Simulation summary

formula; symmetry; theory; formation energy [eV/atom]
Si₂TaZr₂; P4/mbm; GGA-PBEsol; -0.91